First-principles data

At the r2SCAN on r2SCAN+rVV10 geometries level, a C atom (bonded to 3 H and N; one of 6 alike) of intact adsorbed Al(NMe2)3 on adsorbate-free Ru (0001) facet (coverage 0.99 per nm²) shows a C Bader charge (ground state) of 0.31 e, a final-state Bader charge of C, including the core-hole charge of -0.79 e and a number of electrons gained by the adsorbate on core-hole formation from Bader analysis, which overestimates the charge transfer of 0.54.
According to rev-vdW-DF2, the band of the symmetric Mo-O stretch of O bonded to three Mo (mixed with the motion of the slab's own bonds; 8 modes per cell) on Mo(110), with half a layer of O in threefold hollows (2×1) (1.1 nm² cell) (remark: not checked against measurements) has an IR intensity per cell with the field normal to the surface of 35 km/mol.